First-principles data

According to rev-vdW-DF2, neutral V_{Hf} (next to 2 B and 4 C) in cubic Hf4BC3 (space group Pm-3m) (32-atom supercell) has an average DOS within approximately ±0.4 eV of the Fermi level of 0.315 states/eV per atom.
According to HSE06, Cd_{Pd} in cubic Pd3In (space group Pm-3m) (substitution level 1/24) has an average DOS within approximately ±0.4 eV of the Fermi level of 0.372 states/eV per atom.
At the BLYP level, neutral Nb_{W} (next to 4 V and 4 W) in cubic NbVW2 (space group F-43m) (32-atom supercell) shows an average DOS within approximately ±0.4 eV of the Fermi level of 0.872 states/eV per atom.
According to LDA, orthorhombic NbTi3O8 (space group Pmm2) has an average DOS within approximately ±0.4 eV of the Fermi level of 0.491 states/eV per atom.